Calculations on Ga3Ag2LiO6 in C2/m with r²SCAN+D4 yield a calculated lowest direct bandgap of 1.734 eV.

With DSH, we obtain for LiNaRb2Te2 in P-4m2 (same cell size and shape as Cs2NaLiTe2) a calculated lowest direct bandgap of 3.572 eV.